Within r²SCAN+rVV10, the band of the rock of CH3 bonded to N (mixed with the rock of CH3 bonded to C; the lower in wavenumber of 2 such; 4 modes per cell) at the reacting site after the step O-H* + O-Hf(NEtMe)3* → (O)2Hf(NEtMe)2* + HNEtMe (earlier: Hf(NEtMe)4 binds at O-H and loses NEtMe as HNEtMe) on amorphous SiO2 with a surface OH density of 4.1 nm⁻² (1.5 nm² supercell) (remark: such values missed their lab check in r2SCAN+rVV10; one small patch, and a learned potential made the glass; the product may have lower forms) is found to have a harmonic wavenumber (as seen by a field normal to the surface) of 1117 cm-1 and a harmonic wavenumber (as seen by a field parallel to the surface) of 1111 cm-1.